{"formula": "zinc-blende AlAs", "sg": "F-43m", "case": "Ni on Al's site", "xc": "r²SCAN", "remark": "this charge state isn't settled", "distance from the Ni atom to its nearest neighbour, As (charge 0) [Å]": 2.38, "displacement of the Ni atom from the lattice site (charge 0) [Å]": 0.05}